Simulation summary

- molybdenum in Im-3m, no. 229, ordered alloy with Mg on 1 of 16 Mo sites, neutral Mo15Mg cell of symmetry Pm-3m, in tension along [100], other stresses relaxed: r2SCAN transverse strain ε_[010] under an applied tensile strain of 1% -0.3 %, transverse strain ε_[010] under an applied tensile strain of 2.5% -0.7 %, transverse strain ε_[010] under an applied tensile strain of 5% -1.3 %, transverse strain ε_[010] under an applied tensile strain of 7.5% -1.9 %, transverse strain ε_[010] under an applied tensile strain of 10% -2.6 %, transverse strain ε_[010] under an applied tensile strain of 12.5% -3.4 %